First-principles data

We ran ωB97M-V//r2SCAN+rVV10 on the etch step *Zr + *OH + HCl(g) → *Zr-Cl + H2O(g) (HCl turning OH into H2O) on monoclinic ZrO<sub>2</sub>(-111), hydroxylated, with 4.5 bridging OH groups per square nanometre (cell area 1.33 nm²) (remark: not checked against measurements) and found that its ΔE<sub>rxn</sub> (separated reactants → separated products) is -0.50 eV, its best-site net reaction energy including product desorption, relative to the separated reactants is -0.67 eV, its energy of the adsorbed product state with respect to the separated reactants is -1.76 eV and its ΔE<sub>des</sub> of the gaseous product is 1.26 eV. When an O atom (neighbours Zn at 2.03 Å (which has 5 O), In at 2.04 Å (4 O), In at 2.13 Å (5 O); 2.52 Å from the defect) at an O vacancy (charge +2; the missing O was bonded to 3 In; nearest metals In at 2.2 Å, In at 2.3 Å, In at 2.6 Å, Ga at 3.3 Å and Zn at 3.7 Å) in InGaZnO<sub>4</sub> in a low-density amorphous state at 4.75 g/cm³ is calculated with r2SCAN (remark: such values missed their lab check; a learned potential made the glass; includes a lasting rearrangement of the glass), the ¹⁷O quadrupole coupling constant (C_Q) is 6.51 MHz and the asymmetry parameter of the nuclear quadrupole interaction is 0.39. When the 8-formula-unit SrTiO<sub>3</sub> perovskite supercell with 5 Zr substituted for Ti (SQS, no configurational averaging, zero stress, space group: P1) is calculated with r2SCAN+rVV10 (remark: not checked against measurements), the normalised weight w_O at the valence band edge is 0.97, the Ti character of the CBM is 0.82, the O character of the CBM is 0.08 and the Zr character of the CBM is 0.08. When solid Ga(C9H19N2)2Cl (C9H19N2 has SMILES CCC(=NC(C)C)[N-]C(C)C) (molecular crystal, space group C2/c, Z = 2 in the primitive cell, hypothetical structure based on the Al analogue) is calculated with r2SCAN-D4//rev-vdW-DF2 (remark: the same calculation in rev-vdW-DF2 missed its lab check on differences between like compounds), the ΔE<sub>sub</sub> (static, no vibrations) is 119.9 kJ mol⁻¹, the ΔH<sub>sub</sub>(298 K) estimated as ΔE<sub>static</sub> − 2RT is 115.0 kJ mol⁻¹ and the D4 dispersion correction to the static sublimation energy is 81.1 kJ mol⁻¹. When the reaction MoCp(CO)2* → Mo(CO)2* + (Cp)* on Mo(110) precovered with 11.4 O per nm² (A = 1.75 nm²) is calculated with r2SCAN+rVV10//rev-vdW-DF2 (remark: the same calculation in rev-vdW-DF2 missed its lab check on clean surfaces' barriers; the layer has a lower arrangement that the search missed; the barrier may be far too high, as the path may not begin at the reactant's lowest pose; the clean surface's cell may differ in width), the ΔΔE_TS (covered − clean, each vs. gas phase) is 4.26 eV. When V_Sn in free-standing monolayer SnSe (puckered) is calculated with HSE06 (remark: such values missed their lab check), the transition level (0/-2) above E<sub>v</sub> is 0.65 eV, the transition level (0/-2) below E<sub>c</sub> is 0.95 eV and the vacuum-referenced (0/-2) charge transition level is -4.12 eV. We ran transition-state theory on r2SCAN+rVV10 on the reaction O-SiH3* + H2O2 → O-SiH2(OH)* + H2O (oxidant's insertion; following O-H* + SiH3(NiPr2) → O-SiH3* + HNiPr2; the grafted Si is bonded to one O of the surface) on hydroxylated (101) surface of α-cristobalite SiO<sub>2</sub>, 4.9 OH nm⁻², all single silanols (surface supercell of 1.63 nm²) (remark: not checked against measurements) and found that its log10(k/s⁻¹) from an intermediate at 300 °C is -0.8 and its log10(k/s⁻¹) from an intermediate at 400 °C is 0.9. When splitting of CH<sub>3</sub>C(C)CH* into CH<sub>3</sub>CC* and CH* on Al-terminated γ-TiAl(110) is calculated with r2SCAN+rVV10//rev-vdW-DF2 (remark: the same calculation in rev-vdW-DF2 missed its lab check; the slab's lower magnetic state isn't used), the activation barrier relative to the adsorbed reactant is 0.48 eV. When gaseous InF3(NHMe2)⁺ (doublet, in loosely held pieces, cation of: (dimethylamine)trifluoroindium) is calculated with ωB97X-D3(BJ), the Hirshfeld charge of the indium atom is 1.05 e, the minimum Hirshfeld charge on a single F atom is -0.30 e, the most positive F net atomic charge by Hirshfeld partitioning is -0.29 e, the In Hirshfeld spin population is 0.00 and the spin population (Hirshfeld) of each fluorine atom is 0.00. When gaseous GeCl4⁺ (doublet, cation of: germanium tetrachloride) is calculated with ωB97X-D3(BJ), the zero-point energy E<sub>ZP</sub> is 0.156 eV, the ω<sub>min</sub> (harmonic) is 106 cm-1 and the harmonic wavenumber of the highest-frequency mode is 550 cm-1. When the gas-phase reaction MoHCl3(thf)2 → MoCl2(thf)2 + HCl (thf: tetrahydrofuran) is calculated with ωB97M(2)//PBE0-D3(BJ) (remark: not checked against measurements; the products need a change of spin), the ΔH‡_298K for a single step is 191.1 kJ mol⁻¹. When the O<sub>i</sub> defect in α-Al<sub>2</sub>O<sub>3</sub> (charge 0, atom: O with 4 Al at 1.84 to 2.05 Å, 3.2 Å from the defect) is calculated with PBEsol ΔSCF on r2SCAN geometries (remark: such values missed their lab check), the O 1s core-electron binding energy shift (ΔCEBE) relative to the pristine lattice is -0.18 eV. When RuH<sub>2</sub>(PF<sub>3</sub>)<sub>3</sub>* → RuH(PF<sub>3</sub>)<sub>3</sub>* + H* on Ru/Si-terminated RuSi(110) with the CsCl structure is calculated with rev-vdW-DF2 (remark: this method missed its lab check), the activation barrier relative to the adsorbed reactant is 0.36 eV. We ran DD-PBE0 on N on O's site in amorphous In-Ga oxide (In:Ga = 1:1) (at an O site originally bonded to Ga at 1.84 Å, Ga at 1.84 Å, In at 2.18 Å, Fermi level at the conduction band minimum, against ½N2 and ½O2) (remark: a learned potential made the glass; not checked against measurements, and a related check on crystals missed; one site in one model; includes a lasting rearrangement of the glass) and found that its formation energy in charge state +1 is 5.32 eV. When an anatase cell of 8 TiO<sub>2</sub> units with 1 Ca and 2 Ta occupying Ti positions (most stable configuration found, fully relaxed cell, P1 symmetry, ideal anatase axes with a ≤ b) is calculated with LDA (remark: not checked against measurements), the cell parameter a is 3.750 angstrom, the lattice parameter b is 3.812 angstrom, the cell parameter along the c axis is 10.201 angstrom, the V/Z is 36.45 Å³ and the maximum angular distortion of the unit cell from 90° is 0.7 °. We ran rev-vdW-DF2 on the reaction Ni(iPr-dad)2(g) + 6 Al(CH3)2Cl(g) → NiAl3(s) + 3 Al(CH3)Cl2(g) + 6 CH3CCH(g) + 3/2 C2H2(g) + 4 HCN(g) + 14 H2(g) (iPr-dad: 1,4-diisopropyl-1,4-diazabutadiene) (remark: this method missed its lab check, putting depositions too far uphill) and found that its ΔE<sub>elec</sub> of reaction is 25.72 eV, its reaction Gibbs energy at 200 °C with all gaseous species at partial pressures of 1 bar is 8.47 eV, its reaction Gibbs energy at 300 °C with all gaseous species at partial pressures of 1 bar is 5.59 eV and its reaction Gibbs energy at 400 °C with all gaseous species at partial pressures of 1 bar is 2.68 eV. We ran HSE06 on a Ga vacancy with added H near the interface of amorphous HfO<sub>2</sub> on amorphous InGa<sub>3</sub>Zn<sub>2</sub>O<sub>8</sub> (3.0 Å into the a-InGa<sub>3</sub>Zn<sub>2</sub>O<sub>8</sub> from interface 1) (remark: one site in one model; a metastable level; includes a wider rearrangement of the stack; this method missed its lab check) and found that its defect level (-1/-2) above E<sub>V</sub> of a-InGa<sub>3</sub>Zn<sub>2</sub>O<sub>8</sub> is 1.24 eV. When a free-standing (101)-oriented film of polar orthorhombic HfO<sub>2</sub> (Pmn21, 5 cation layers thick) (Miller indices based on a 3.4 × 5.1 × 3.8 Å unit cell, unpassivated, surfaces named according to the polarization before relaxation) is calculated with r2SCAN+rVV10 (remark: this method missed its lab check; the film left that phase as it relaxed, and what it became depends on the search), the interlayer relaxation between cation layers 1 and 2 relative to the bulk (numbered from the positive polar surface) is 4.6 %, the interlayer relaxation between cation layers 2 and 3 relative to the bulk (numbered from the positive polar surface) is 4.6 %, the interlayer relaxation between cation layers 3 and 4 relative to the bulk (numbered from the positive polar surface) is 3.7 % and the interlayer relaxation between cation layers 4 and 5 relative to the bulk (numbered from the positive polar surface) is 7.3 %. We ran HSE06 on wurtzite AlN:Ca (6.25% of cation sites) with compensating N vacancies (2.08% of N sites) (stress-free, Al<sub>45</sub>Ca<sub>3</sub>N<sub>47</sub> SQS supercell, one configuration) and found that its longitudinal sound velocity v<sub>33</sub>^D is 10.22 km s⁻¹. When the gas-phase reaction NiCl2(NMe3) → NiCl2 + NMe3 is calculated with a collision-limit estimate on PBE0-D3(BJ) (remark: not checked against measurements), the log10 of the upper-bound first-order rate constant (s⁻¹) in the high-pressure limit at 200 °C is 2.7, the log10 of the upper-bound first-order rate constant (s⁻¹) in the high-pressure limit at 300 °C is 5.2 and the log10 of the upper-bound first-order rate constant (s⁻¹) in the high-pressure limit at 400 °C is 6.9. When the reaction Si-O + H2O → Si-OH + H-O of one molecule with one Si-O bond in carbon-doped oxide (SiCOH) with one CH3 for every three Si (amorphous Si<sub>30</sub>C<sub>10</sub>O<sub>55</sub>H<sub>30</sub> model) (attack on Si bonded to 4 O, cleaving one typical 1.62 Å bond to O that bridges 2 Si at 132°) is calculated with r2SCAN+rVV10 (remark: this method missed its lab check on reaction energies; the glass is a bond-switching model), the overall reaction energy from the free gas molecule and guest-free glass to the product (negative if downhill) is 0.10 eV. When Gd-substituted polar orthorhombic Hf<sub>0.5</sub>Zr<sub>0.5</sub>O<sub>2</sub> with Gd on 6.25% of cation sites and 1.56% of the O sites vacant to compensate it (coherently strained (111) film, 0% biaxial, disorder represented by one Hf<sub>15</sub>Zr<sub>15</sub>Gd<sub>2</sub>O<sub>63</sub> quasirandom cell, single ferroelectric domain, 1-axis long, 3-axis parallel to the fluorite-referenced polarization) is calculated with r2SCAN+rVV10, the clamped-ion piezoelectric constant e33 is 0.60 C m⁻², the e33 − e33^(0), with e33^(0) the clamped-ion term is -2.05 C m⁻² and the clamped-ion elastic constant C33 is 427 GPa. When a ferroelectric Pca2_1 Hf<sub>0.5</sub>Zr<sub>0.5</sub>O<sub>2</sub>(001) film sandwiched between Ru(0001) electrodes under short-circuit conditions (8 cation planes thick, ordered alloy, hcp Ru strained to fit the film, abrupt single-domain model, polarization counted from cubic fluorite, planes counted from the interface that the polarization points away from) is calculated with r2SCAN+rVV10 (remark: not checked against measurements; the electrode is strained by up to 5.9%), the layer-averaged cation Bader charge (cation layer 7) is 2.67 e and the layer-averaged cation Bader charge (cation layer 8) is 2.42 e. We ran LAK on B2 RuSc (space group #221) (r2SCAN-optimized geometry) and found that its ballistic-limit conductance per cross-sectional area, current crossing the (001) plane is 1.00 ×10¹⁵ S/m², its ballistic-limit conductance per cross-sectional area, current crossing the (110) plane is 1.14 ×10¹⁵ S/m² and its ballistic-limit conductance per cross-sectional area, current crossing the (111) plane is 1.19 ×10¹⁵ S/m².